Computed values

EuIn2Se2S2 (space group Cccm, #66) by hybrid DFT (HSE06) => calculated minimum vertical gap between the valence and conduction bands 1.75 eV
NaLi3Ti2O6 (space group C2/m, #12) by hybrid DFT (HSE06) => calculated minimum vertical gap between the valence and conduction bands 4.95 eV, calculated E_gap with SO coupling 4.79 eV